compound & symmetry & theory & elastic Debye temperature [K] \\
\hline
NaGaIn$_2$I$_6$ & #148 & GGA-PBEsol & 85.56 \\